Simulation summary

compound, system, method, remark, "log10 of the net rate per site in s⁻¹, ignoring competing reactions (150 °C)", "log10 of the net rate per site in s⁻¹, ignoring competing reactions (250 °C)", "log10 of the net rate per site in s⁻¹, ignoring competing reactions (350 °C)", "log10 of the net rate per site in s⁻¹, ignoring competing reactions (450 °C)"
amorphous SiO2 surface with 4.1 OH groups per nm² after bis(tert-butylimido)bis(dimethylamido)molybdenum reacts with O-H* to form O-Mo(NtBu)2(NMe2)* and release dimethylamine, "reaction Mo(NtBu)2(NMe2)* + H2 → MoH(NtBu)2* + HNMe2, 1.45 nm² cell, gas at 10 Pa", transition-state theory on rev-vdW-DF2//r2SCAN+rVV10, not checked against measurements; one patch of a glass that a learned potential made; the slab has a lower form, -12.1, -9.3, -7.4, -6.0